HfTiNi₂Si₄ (Pm, no. 6) (+2% strain applied along the [100] axis) was studied in DFT-PBE, where its N(E) within ~0.2 eV of E_F equals 0.565 states/eV per atom, its energy difference ΔE with respect to the unstrained lattice equals 2.916 meV per atom and its stress along the uniaxial loading direction (positive for tension) equals 3.527 GPa.

Within DFT-PBEsol, In₂GaAs₃ (I4̄m2, no. 119) (under biaxial strain of +2.4% in the (001) plane, other dimensions fixed) is found to have a calculated energy band gap of 0.00 eV.

TaNb₆N₇ (R3̄, no. 148) (9 GPa) was studied in r2SCAN+SOC, where its N(E) within ~0.4 eV of E_F equals 0.388 states/eV per atom.

Within GLLB-SC, InSc₃O₆ (Pm, no. 6) is found to have an electron band mass of 0.57 mₑ.

Within DFT-PBEsol, NiCuAl₂ (Imm2, no. 44) is found to have a N(E) within ~0.2 eV of E_F of 0.379 states/eV per atom and an average Fermi velocity of 6.698 10⁵ m/s.

Ru2Co (P63/mmc) was studied in DFT-PBEsol (remark: doubtful), where its magnetization M equals 0.31 μB per atom.

Within DFT-PBEsol, GaAlO₃ (R3c, no. 161) (+0.5% strain applied along the [11̄00] axis) is found to have an energy difference ΔE with respect to the unstrained lattice of 0.248 meV per atom and a stress along the uniaxial loading direction (positive for tension) of 1.674 GPa.

Pb2SnTiO6 (P4mm) (-2% uniaxial strain along [100]) was studied in PET-OMAD-S (machine-learned potential), where its energy difference ΔE with respect to the unstrained lattice equals 3.225 meV per atom and its stress along the uniaxial loading direction (positive for tension) equals -3.927 GPa.